First-principles data

compound, space group, theory, remark, ΔE_mix vs. Pm3̄m RbMnF₃ and Pm3̄m KMnF₃ [meV per atom]
potassium rubidium manganese fluoride (KRbMn₂F₆), "Fm3̄m, no. 225", r²SCAN, not the ground state; doubtful: it includes the strain energy of another functional's geometry, 1.149